transition-state theory on optB88-vdW//r2SCAN+rVV10 (no better than guessing on published processes) run on bare W(110) vs. amorphous HfO₂ with 6.7 F per nm², initial uptake of tetrakis(dimethylamido)hafnium with no inhibitor, precursor gas at 10 Pa (remark: r2SCAN+rVV10 missed its lab check on sticking probabilities; first steps on ideal surfaces, not a film's selectivity; one patch of a glass that a learned potential made; the slab has a lower form; this approach missed its lab check on selectivity; uptake on W(110) may be too high; uptake on fluorinated HfO2 may be too high) finished: log₁₀ of the W(110)-to-fluorinated HfO₂ uptake rate ratio at 150 °C = 0.0, log₁₀ of the W(110)-to-fluorinated HfO₂ uptake rate ratio at 250 °C = 0.0, log₁₀ of the W(110)-to-fluorinated HfO₂ uptake rate ratio at 350 °C = 0.1